Boltzmann equation in r2SCAN predicts that TiSi2O6 [C2/c] has a relative coherence contribution to the lattice thermal conductivity at 300 K (BTE, r2SCAN) of 4.26 %, a lowest principal lattice thermal conductivity at 300 K from the phonon Boltzmann equation with r2SCAN force constants of 8.86 W/m·K, a mean relative phonon linewidth at 300 K (BTE, r2SCAN) of 1.21 % and a Tr(κL)/3 (r2SCAN, T = 300 K) of 10.7 W/m·K. DFT-r2SCAN predicts that tetragonal Nb3Ga2 [P4/mbm] has a r2SCAN resistivity of a square wire of width 8 nm at 300 K, including any spin-orbit correction of 24.0 μΩ·cm, a τ_Drude (300 K, r2SCAN, SOC-corrected where applicable) of 18.8 fs, a Ziman resistivity ρe-ph at T = 77 K (r²SCAN plus SOC correction, if any) of 2.55 μΩ·cm, a plasma frequency (r2SCAN, with any SOC correction) of 3.72 eV, a r2SCAN phonon-limited temperature coefficient of resistivity α at 300 K with any correction for spin-orbit coupling of 0.371 % per K and a ratio of worst-direction to best-direction resistivity in r2SCAN, after any SOC correction of 2.15. DFT-HSE06 gives SrSe3 [Aea2] a calculated electronic band gap of 1.09 eV. DFT-r2SCAN predicts that hexagonal dihafnium sulfide [P63/mmc] has a current spin polarisation (positive for majority spin) of 0.00 %, a min. plasma freq. over all directions of 2.98 eV, a maximum plasma frequency over all directions of 3.02 eV, a ρ0λ of 24.7 10⁻¹⁶ Ω m², a resistivity times electron mean free path along the axis where the product is smallest of 23.9 10⁻¹⁶ Ω m² and a resistivity times electron mean free path along the axis where the product is largest of 26.4 10⁻¹⁶ Ω m². r2SCANh gives monoclinic Zn2Sn2AsP3 [C2] a net magnetization of 0.00 μB/atom. Boltzmann equation in the hybrid HSE06 gives monoclinic Mg2CoTa2O8 [C2/c] (temperature: 300) (remark: without scattering by spins) an average lattice thermal conductivity at 300 K from the Boltzmann transport equation (HSE06) of 4.37 W/m·K, a HSE06-BTE phonon thermal conductivity at 300 K, minimised over all directions of 3.78 W/m·K and a ratio of maximum to minimum directional lattice thermal conductivity at 300 K from the Boltzmann transport equation with HSE06 of 1.42. DFT-r2SCAN gives Sr3CdO4 [Cmmm] an atomic volume of 16.0 Å3/atom. r2SCAN+rVV10 predicts that orthorhombic ZnInAsTe(103) [I212121] has an E_surf of 0.65 J/m2. r2SCAN+rVV10 predicts that orthorhombic La3NiAu3 [Imm2] has an atomic volume of 25.0 Å3/atom. Boltzmann equation in r2SCAN+rVV10 predicts that tetragonal ordered Mg0.5Cd0.5Se [P-4m2] has a relative coherence contribution to the lattice thermal conductivity at 300 K (BTE, r2SCAN) of 0.95 %, a κph anisotropy ratio (max/min, 300 K, r2SCAN-BTE) of 1.20, a lowest principal lattice thermal conductivity at 300 K from the phonon Boltzmann equation with r2SCAN force constants of 6.00 W/m·K, a mean relative phonon linewidth at 300 K (BTE, r2SCAN) of 1.24 % and an orientation-averaged phonon thermal conductivity at 300 K from r²SCAN Boltzmann transport calculations of 6.81 W/m·K. phonons at Γ and the response to a field (r2SCAN+rVV10) gives monoclinic Mg2CdSe3 [Cc] an AMSET input static dielectric constant ε0 of 7.5 and an effective phonon energy for polar optical scattering of 32 meV. DFT-r2SCAN gives cubic GdAg4Cd(210) [F-43m] an E_surf of 1.12 J/m2. r2SCAN+rVV10 gives orthorhombic NiIn4Sn4(001) [Cmmm] (treated as non-magnetic) an E_surf of 0.61 J/m2. DFT-HSE06 gives rhombohedral AuScO2 [R-3m] a calculated electronic band gap of 2.95 eV. r2SCAN+rVV10 gives orthorhombic BaIn2Sb4 [Pnma] a blueshift of the highest-frequency Raman-active mode under 1% linear compression of 4.41 cm-1. DFT-HSE06 predicts that monoclinic ordered GeTe0.5S0.5 [P21/m] has a calculated electronic band gap of 0.81 eV.